Computed values

r2SCAN-D4//ωB97X-D3(BJ) gives the gas-phase ion-pair formation e⁻ + PhSH → Ph⁺ + SH⁻ + e⁻ (parent molecule: benzenethiol) (remark: not checked against measurements) a thermodynamic threshold (T = 0 K) of 9.56 eV.

optB88-vdW//r2SCAN+rVV10 gives the reaction O-H* + Hf(NMe2)4 → O-Hf(NMe2)3* + HNMe2 (Hf(NMe2)4 = tetrakis(dimethylamido)hafnium) at a full inhibitor layer of methanesulfonic acid (bound by MeSO3H + OH* → CH3SO3* + H2O; 4.2 per nm²) on amorphous HfO$_2$ with 6.7 OH per 100 Å² of surface (slab cell with a surface area of 1.19 nm²) (remark: not checked against measurements; a surface atom is drawn up, over an unknown barrier; from a constrained structure, not a true saddle; one patch of a glass that a learned potential made; the top may be a constrained point on the way into the layer) a transition-state energy relative to the separated reactants of 0.15 eV and an E$_{TS}$(inhibited) − E$_{TS}$(uninhibited), each at its best site of 2.16 eV.

HSE06 on r2SCAN geometries predicts that an O atom (neighbours Zn at 2.00 Å (which has 4 O), Zn at 2.00 Å (4 O), In at 2.11 Å (4 O), In at 2.16 Å (5 O); 2.52 Å from the defect) at an O vacancy holding one H (charge +1; as H on metal; the missing O was bonded to 1 In, 1 Ga and 1 Zn; nearest metals Ga at 2.0 Å, In at 2.1 Å, Zn at 2.7 Å, In at 3.1 Å and Ga at 3.4 Å) in a-InGaZnO$_4$ (cooling rate 270 K/ps) (remark: such values missed their lab check; a learned potential made the glass; the sign means little, as η is near 1) has a C_Q(¹⁷O) of 1.36 MHz and a quadrupolar asymmetry parameter η$_Q$ of 0.90.

r2SCAN meta-GGA gives an O atom (bonded to 4 In; 3.31 Å from the defect) at interstitial H (charge -1; as a hydroxyl; nearest metals In at 2.3 Å, In at 2.6 Å, In at 2.7 Å, In at 2.8 Å and In at 3.0 Å) in amorphous-phase In$_2$O$_3$ (remark: such values missed their lab check; a learned potential made the glass; it may ionize in a larger cell; metals trap two of the electrons, and in HSE06 such forms are almost never as stable as charge +1; includes a lasting rearrangement of the glass) a C_Q(¹⁷O) of -1.24 MHz and a quadrupolar asymmetry parameter η$_Q$ of 0.61.

a collision-limit estimate on PBE0-D3(BJ) predicts that the gas-phase reaction ZrCl3(hmds) → ZrCl3 + hmds (hmds: bis(trimethylsilyl)amido) (remark: not checked against measurements) has a maximum possible log10 k∞ at 200 °C, k∞ in s⁻¹ of -28.2, a maximum possible log10 k∞ at 300 °C, k∞ in s⁻¹ of -19.7 and a maximum possible log10 k∞ at 400 °C, k∞ in s⁻¹ of -13.7.

a collision-limit estimate on r2SCAN-D4//PBE0-D3(BJ) with Lindemann falloff predicts that the gas-phase reaction vtms → Si(CH3)3 + CH2CH (vtms: vinyltrimethylsilane, SiC5H12) (remark: not checked against measurements) has a log k upper limit (base 10, k in s⁻¹) at 300 °C and 100 Pa N$_2$ of -16.0.

harmonic transition-state theory on rev-vdW-DF2 predicts that the reaction AlH(CH3)2* → Al(CH3)2* + H* on Al-terminated θ-CuAl2(001) precovered with 6.8 CH3 per nm² (1.46 nm² cell) (remark: this method missed its lab check on clean surfaces' barriers; the barrier may be too high, as the path starts above the reactants' lowest state; the surface itself rearranges; the layer rearranges into a higher form than its reference, and a lower one may exist) has a log10 of the reactive sticking coefficient at 300 °C, neglecting site blocking by the layer of -4.1.

HSE06 hybrid DFT predicts that a vanadium dopant on a Si site in α-Si$_3$N$_4$ (P31c) (substitutional on Wyckoff letter c (multiplicity 6), nitrogen coordination number 4, mean neighbour distance 1.74 Å) has a closest vanadium–nitrogen distance, charge state -2 of 1.95 Å and a magnitude of the V displacement from its lattice site for defect charge -2 of 0.25 Å.

rev-vdW-DF2 predicts that two-layer SnS$_2$ in antiparallel alignment with one layer translated half the way from AbC AcB to AbC BaC stacking (stacking read from the bottom up, capitals denote anions, electrostatically doped in a symmetric double-gate geometry, carrier temperature 300 K, ions clamped) (remark: not checked against measurements) has an electronic free energy relative to AbC AcB stacking with 3×10¹³ electrons per cm² of 17.22 meV per unit cell.

RPBE on rescaled r2SCAN geometries predicts that a free-standing 0.73 nm thick (110) film of Ag (Fm-3m) (5 atomic layers, 300 K, current along [001]) (remark: not checked against measurements) has a ballistic-limit G/W (chemical potential shift Δμ = -0.2 eV) of 6.82 G₀/nm, a ballistic-limit G/W (chemical potential shift Δμ = -0.1 eV) of 7.03 G₀/nm, a ballistic-limit G/W (chemical potential shift Δμ = +0.1 eV) of 7.37 G₀/nm and a ballistic-limit G/W (chemical potential shift Δμ = +0.2 eV) of 7.51 G₀/nm.

DD-RSH-CAM predicts that a Sr dopant on a C site ($\mathrm{Sr_{C}}$) in 3C-SiC (F$\bar{4}$3m) (remark: not converged with the cell's size; a charge may not be stable) has a (+3/+2) triple donor level above the valence band of 1.05 eV and a (+3/+2) triple donor level below the conduction band of 1.39 eV.

r2SCAN-D4/SMD//B3LYP-D4 with no outer waters gives the reaction [Pb(H$_2$O)$_6$]²⁺ + Cl⁻ ⇌ [PbCl(H$_2$O)$_3$]⁺ + 3 H$_2$O in aqueous solution (remark: the same calculation in ωB97M-V/SMD missed its lab check; the method's mean absolute error on like measurements is 8.8 log units) a log10 of the complex formation constant at 25 °C of 10.5.

PBE0-D3(BJ)//ωB97X-D3(BJ) gives the gas-phase dissociative electron attachment e⁻ + ZnMe(NMe2) → Zn(NMe2) + CH3⁻ (remark: not checked against measurements) a thermodynamic threshold (T = 0 K) of 3.21 eV.

harmonic transition-state theory on RPBE//rev-vdW-DF2 gives SiF$_3$N(CH$_3$)$_2$* dissociation to N(CH$_3$)$_2$* + SiF$_3$* on Si-terminated WSi$_2$(112) (tetragonal phase) (remark: the reactant is unbound in this method, so this means little) a log₁₀ of the forward rate constant k$_f$ (s⁻¹) at 200 °C of 3.9, a log₁₀ of the forward rate constant k$_f$ (s⁻¹) at 300 °C of 5.3 and a log₁₀ of the forward rate constant k$_f$ (s⁻¹) at 400 °C of 6.3.

r2SCAN meta-GGA predicts that an ordered alloy with Ge on 1 of 8 Si sites in Si (Fd-3m) (neutral Si7Ge cell of symmetry P-43m, in shear on (111) along [11-2], other stresses relaxed) has an E$_{strain}$ at shear strain γ = 1.4% of 0.7 meV/atom, an E$_{strain}$ at shear strain γ = 3.5% of 4.5 meV/atom, an E$_{strain}$ at shear strain γ = 7% of 17.4 meV/atom, an E$_{strain}$ at shear strain γ = 10.5% of 37.9 meV/atom, an E$_{strain}$ at shear strain γ = 14% of 64.4 meV/atom and an E$_{strain}$ at shear strain γ = 17.5% of 96.0 meV/atom.

r2SCAN+rVV10 gives aniline adsorbed on clean Cu(110) (slab cell with a surface area of 1.08 nm²) a supercell dipole moment change due to adsorption, positive when the positive end points to the vacuum of 0.68 e Å, a Φ(with adsorbate) − Φ(without adsorbate) of -1.19 eV, a zero-point energy correction to the adsorption energy of 0.01 eV and a ΔS$_{ads}$^harm at 250 °C, 1 bar of -189 J/(mol K).

RPBE ΔSCF on r2SCAN+rVV10 geometries predicts that a surface Ti atom (bonded to 5 N, and to N of the adsorbate; 0.1 Å below the adsorbate-free surface's top heavy atom; one of 2 alike) beside intact adsorbed N2H4 on clean TiN(100) surface (surface coverage 0.86 nm⁻²) (remark: its lab check passed, but had no case like this; its calibration, in a metal, may not carry over; the hole is probably overscreened in this small cell) has a binding energy of the Ti 2p3/2 photoemission line (zero at the Fermi level, calibrated using one measured line) of 454.86 eV.

HSE06 ΔSCF on r2SCAN geometries gives a native Zr interstitial ($\mathrm{Zr_{i}}$) in monoclinic ZrO$_2$ (P2$_1$/c) (charge +2, atom: Zr with 7 O at 2.12 to 2.48 Å and 2 Zr at 2.56 to 2.82 Å, part of the defect) (remark: such values missed their lab check, which had only other elements) a binding-energy shift of the Zr 3d photoemission peak from its position in the defect-free material of -2.11 eV.

HSE06 + transition-state theory with a kT/h prefactor predicts that a 2Si+1Ga-backed N dangling-bond trap near Si$_3$N$_4$ on polar-face GaN (1.1 Å into the amorphous Si3N4 from interface 1, the Ga face, (0001), of GaN against Si3N4, total charge 0, reaction: N• + H2 → N-H + H) (remark: one path at one site in one model; the released atom ends up bonded, not free; an end point may not be fully relaxed; more than one step, with one saddle converged; not checked against measurements) has a base-10 logarithm of the zero-point-corrected forward rate in s⁻¹ at 125 °C of 10.7 and a base-10 logarithm of the zero-point-corrected forward rate in s⁻¹ at 400 °C of 11.8.

HSE06 + transition-state theory with r2SCAN prefactors predicts that an O vacancy holding one H in amorphous In-Ga-Zn oxide (In:Ga:Zn = 1:1:4) (mean over sites) (remark: a learned potential made the glass; not checked against measurements; in r2SCAN it would probably ionise first at some sites) has a base-10 logarithm of the transition-state-theory rate (per second) of the lowest-barrier H hop between metal neighbors, q = +1, 100 °C of -11.4, a base-10 logarithm of the transition-state-theory rate (per second) of the lowest-barrier H hop between metal neighbors, q = +1, 250 °C of -4.4 and a base-10 logarithm of the transition-state-theory rate (per second) of the lowest-barrier H hop between metal neighbors, q = +1, 400 °C of -0.4.

optB88-vdW//rev-vdW-DF2 predicts that the reaction Ru(dmbd)(CO)3* → Ru(CH3C(CH2)C(CH2)CH2)(CO)3* + H* on Ru/Si-terminated CsCl-type RuSi(110) (dmbd: 2,3-dimethylbutadiene) (remark: this method puts whole depositions too far uphill) has a ΔE of reaction with adsorbates at infinite separation of -0.90 eV.

LAK on r2SCAN geometries predicts that an O atom (neighbours Zn at 2.07 Å (which has 4 O), In at 2.09 Å (6 O), In at 2.11 Å (6 O), In at 2.20 Å (5 O); 2.5 Å from the defect) at interstitial H (charge -1; as H on metal; nearest metals Zn at 1.7 Å, In at 2.0 Å, In at 3.0 Å, Zn at 3.1 Å and In at 3.5 Å) in amorphous In-Ga-Zn oxide (In:Ga:Zn = 5:1:3) (remark: such values missed their lab check; a learned potential made the glass; usually not the lowest form at this charge) has a C_Q(¹⁷O) of 1.50 MHz and a quadrupolar asymmetry parameter η$_Q$ of 0.85.

r2SCAN-D4/SMD//B3LYP-D4 with no outer waters predicts that the aqueous equilibrium [Ga(NH2OH)(H2O)5]³⁺ + NH2OH ⇌ [Ga(NH2OH)2(H2O)4]³⁺ + H2O (ligand, in any protonation state: hydroxylamine) (remark: the same calculation in ωB97M-V/SMD missed its lab check; the method's mean absolute error on like measurements is 8.8 log units) has a log10 of the complex formation constant at 25 °C of 5.8.

RPBE gives a single Mo adatom on Zr-substituted Ta(110) (Zr in 1/4 of the top layer) (remark: the same calculation in r2SCAN+rVV10 missed its lab check on metal adatoms; the added element's arrangement is assumed) an E$_{ads}$ (vs. isolated atom, negative = bound) of -4.803 eV.

r2SCAN+rVV10 predicts that the etch step (*O)3SiF + HF(g) + H2O(g) → (*O)2SiF2 + *OH + H2O(g) (HF breaking the Si-O back bond, with H2O as the proton's relay) on amorphous SiO2 with 1.4 free OH per nm² (at the Si that starts bonded to F at 1.58, O at 1.62, O at 1.64 and O at 1.66 Å, whose 1.66 Å bond breaks, 1.45 nm² cell) (remark: one patch of a glass that a learned potential made; one site of one small amorphous model; other bonds change too; the surface is metastable, as it has a lower form) has a vibrational zero-point energy of the separated products relative to that of the separated reactants of 0.12 eV.

rev-vdW-DF2 predicts that AlH adsorbed on the Ir (111) facet has a q$_{ads}$ (Bader) of 1.34 e, an adsorbate-induced work function change, one adsorbate per 1.03 nm² of -0.13 eV and a harmonic ν$_{max}$ of the adsorbate of 1888 cm⁻¹.

PBEsol on HSE06 geometries gives the model's 58 O atoms bonded to three Al in the amorphous Al2O3 in a stack of Al$_2$O$_3$/Al$_{0.25}$Ga$_{0.75}$N(0001) (remark: atoms' shifts narrowly missed their lab check; one small model of the interface; the glass has partly ordered) a mean O 1s chemical shift (initial state) from the average binding energy in the bulk-like region of the amorphous Al$_2$O$_3$ of 0.16 eV, a minimum O 1s binding energy shift without final-state screening, measured from the average line inside the amorphous Al$_2$O$_3$ of -0.69 eV and a highest initial-state contribution to the oxygen 1s binding-energy shift relative to the mean line inside the a-Al$_2$O$_3$ of 0.91 eV.

dielectric-dependent range-separated hybrid r2SCAN predicts that N$_2$_S defect in free-standing single-layer 2H-WS$_2$ has a thermodynamically stable charge state with the Fermi level at mid-gap of 0.00 e, an upper limit of the stable charge-state range of 1 e and a most negative thermodynamically stable charge of -1 e.

scalar-relativistic ωB97M-V gives an isolated pair of neutral Be and Hg atoms (lowest electronic state found, relative to the separate atoms) (remark: not checked against measurements) a V(r = 0.45 Å) of 722.6 eV, a V(r = 0.5 Å) of 534.1 eV, a V(r = 0.6 Å) of 310.6 eV, a V(r = 0.7 Å) of 190.5 eV, a V(r = 0.8 Å) of 118.3 eV and a V(r = 0.9 Å) of 74.30 eV.

HSE06 hybrid DFT predicts that vacant O site near the boundary between non-crystalline HfO$_2$ and non-crystalline In$_2$O$_3$ (d = 0.7 Å from interface 2 into a-HfO$_2$, first shell 2 Hf / 2 In) (remark: one site in one model; one charge is only metastable; a nearby site is lower; a lower state of another sort isn't counted; not converged with the cell's size; a lower structure may be missing; this method missed its lab check; includes rebonding) has a ΔQ between the relaxed geometries of charge states +2 and 0 of 15.3 amu^½ Å.

r2SCAN molecular dynamics gives one impact of a neutral 5 eV Ar atom on graphite (0001) substrate (target at 0 K, bombarded at 45° to the normal, line of incidence 1.26 and 0.43 Å from two C atoms in the top surface plane, depth zero at the highest host atom, negative on the vacuum side) (remark: the total energy wasn't well conserved; one trajectory, not a mean) a projectile KE after 98.8 fs of 2.62 eV, a projectile KE after 117 fs of 2.70 eV, a projectile KE after 135.2 fs of 2.72 eV and a projectile KE after 153.3 fs of 2.72 eV.

r2SCAN meta-GGA predicts that interstitial Na in amorphous LaAlO$_3$ (q = +1, mean over supercells) (remark: not checked against measurements; a learned potential made the glass) has an E$_m$ for migration 10 Å away from the lowest-energy site of 1.90 eV.